Simulation summary

When an N atom (in C2H6NSi; bonded to 2 C and Si) of reacted SiH3(NMe2) (split into C2H6NSi (on Ru) and 3 × H (on Ru)) on pristine Ru(0001) (θ = 0.99 nm⁻²) is calculated with r2SCAN+rVV10 (remark: other products may be lower), the interatomic distance between bonded N and C atoms is 1.45 Å, the interatomic distance between bonded N and Si atoms is 1.69 Å and the height h above the top non-H atom of the adsorbate-free slab is 3.5 Å.